At the r²SCAN level, Ba2MgIn3Al4 (space group P-4m2) shows a 400–700 nm absorption cross section per volume of a sphere in water in the small-particle limit of 11 μm²/μm³ and a 700–1350 nm absorption cross section per volume of a sphere in water in the small-particle limit of 4.9 μm²/μm³.
At the r²SCAN level, La2Th (space group I4/mmm) shows an average QTAIM charge of La of 0.28 e and an average QTAIM charge of Th of -0.56 e.
According to r²SCAN, CaGdO(BO3) (space group Pnma) has a nearest-neighbour B–O distance of 1.38 Å, a nearest-neighbour Ca–O distance of 2.22 Å and a nearest-neighbour Gd–O distance of 2.23 Å.
According to r²SCAN+rVV10, Sr4TlSb3O (space group I4/mcm) has a cell volume per atom of 30.6 Å³ per atom.
At the r²SCAN level, NpV2PoO8 (space group Imm2) shows a Np-site μ_spin magnitude (incl. SOC) of 2.86 μ_B and a net spin magnetisation including spin-orbit coupling of 4.68 μB per formula unit.
At the r²SCAN+rVV10 level, Rb2YbMgAs2 (space group P-4m2) shows a conduction-band density-of-states effective mass of 0.54 m0, a NC (300 K) of 9.8e+18 per cm³, a spacing of the two lowest CBs of 0.45 eV and an energy separation ΔE to the next valence band of 0.00 eV.
According to r²SCAN, CoSbSe (space group Pmn21) has a reflectivity at 450 nm of 49 %, a reflectivity at 550 nm of 49 %, a reflectivity at 633 nm of 51 % and a reflectivity at 650 nm of 52 %.
At the r²SCAN level, cesium lanthanum double tungstate (space group C2/c) shows an EFG Vzz (Cs) of 4.97 ×10²¹ V/m², an EFG asymmetry (Cs) of 0.62, a modulus of the cesium nuclear quadrupole coupling e²Qq/h of 0.412 MHz, a highest Cs NQR frequency of 0.085 MHz, an EFG Vzz (La) of -8.39 ×10²¹ V/m² and an EFG asymmetry (La) of 0.71.
According to r²SCAN, SrPtF6 (space group R-3m) has a conduction-band density-of-states effective mass of 16 m0, a NC (300 K) of 1.6e+21 per cm³, a spacing of the two lowest CBs of 0.00 eV, a hole mass of 8.7 m0, a hole density-of-states effective mass of 17 m0 and an effective valence band density of states (300 K) of 1.8e+21 per cm³.
At the r²SCAN level, HoCoSi (space group Pnma) shows a D(EF) of 0.67 per eV per atom.
According to r²SCAN, ZrNb3 (space group Cmcm) has an unscreened Drude plasma energy of 5.41 eV, a smallest eigenvalue of the unscreened plasma frequency tensor of 5.28 eV, a lowest plasmon excitation energy of 12.57 eV, a Q_LSP (−ε′/ε″) at 633 nm of 0.50, an opaque-surface solar absorptance α_sol of 31 % and a visible light transmittance of a 10 nm film of 27 %.
According to r²SCAN+rVV10, C22H8F8I4 (space group P-1) has an average QTAIM charge of C of 0.18 e, an average QTAIM charge of H of 0.07 e, an average QTAIM charge of I of 0.27 e and an average QTAIM charge of F of -0.68 e.
At the r²SCAN+rVV10 level, PtC4O2N2H10Cl2 (space group P-1) shows a formation energy per atom of -0.30 eV per atom.
At the r²SCAN+rVV10 level, Mg2PoSe (space group I-42d) shows a cell volume per atom of 30.8 Å³ per atom.
According to r²SCAN shifted to the HSE06 gap, Tm3AuO6 (space group P-1) (remark: 4f levels left out) has a direct absorption edge (α = 1 μm⁻¹) of 3.72 eV, a calculated absorption threshold measured from the band-gap energy of 0.14 eV, a direct absorption edge (α = 10 μm⁻¹) of 4.27 eV, a direct absorption coefficient at 589 nm of 0.00 per μm and a photovoltaic efficiency limit of a 0.5 μm film from direct optical transitions of 0.5 %.
At the r²SCAN level, BaRh2Si2 (space group I4/mmm) shows an average QTAIM charge of Ba of 1.29 e, an average QTAIM charge of Rh of -1.03 e and an average QTAIM charge of Si of 0.38 e.